Simulation summary

Ca2GaAl2 intermetallic (C2/m, no. 12) by r2SCAN meta-GGA → gallium 4s occupation number per atom 1.2, occupied Ga 4s band centre relative to EF -6.66 eV, gallium 4p occupation number per atom 2.8, occupied Ga 4p band centre relative to EF -2.57 eV, aluminum 3p occupation number per atom 2.6, occupied Al 3p band centre relative to EF -2.04 eV
Na1 O1 Pa1 S2 (Cmcm, no. 63) by r2SCAN shifted to the HSE06 gap → refractive index na at 589 nm 2.98, refractive index n along [010] at λ = 589 nm 2.40, index of refraction for c-polarized light (589 nm) 3.50